tetragonal ordered Hf<sub>0.5</sub>Ti<sub>0.5</sub>GeO<sub>4</sub> (space group I-4, No. 82), at 8 GPa by DFT (LDA) => mean atomic volume 9 Å^3/atom
tetragonal Cs<sub>2</sub>PbCl<sub>2</sub>Br<sub>2</sub> (space group I4/mmm, No. 139) by rSCAN => calculated minimum direct band gap 2.870 eV